Q: What does the learned potential PET-OMat (on structures that it relaxed and DFT didn't) give for LiCrGeO4 [Pmc21] (ion: Li, by: vacancy)?
A: The lithium vacancy migration energy Em (machine-learning interatomic potential) is 0.06 eV.